Computed values

An ultrathin sheet of rhombohedral GeGaSbTe$_4$ (#160) (1 layer) was studied in rev-vdW-DF2 (remark: doubtful), where its density of states within about 0.2 eV of the Fermi level equals 0.218 states/eV per atom.